First-principles data

We ran r2SCAN meta-GGA on tantalum mononitride [#189] (ε polymorph, slip plane (011̄0), shear direction [0001], all other stresses zero) (remark: past the first instability in r2SCAN) and found that its d(Ta–N) of the most stretched bond at shear strain γ = 21% is 2.463 Å, its d(Ta–N) of the most stretched bond at shear strain γ = 24.5% is 2.533 Å, its d(Ta–N) of the most stretched bond at shear strain γ = 28% is 2.604 Å and its d(Ta–N) of the most stretched bond at shear strain γ = 31.5% is 2.708 Å.